Computed values

crystal; system; functional; remark; site-to-site variation (standard deviation) of ΔHf for the defect with charge 0 [eV]
nitrogen-on-oxygen substitutional defect in InGaZnO₄ (amorphous, 270 K/ps cooling); Fermi level at the conduction band minimum, against ½N2 and ½O2; DD-PBE0; "a learned potential made the glass; not checked against measurements, and a related check on crystals missed; a single hole may be bound too weakly"; 0.22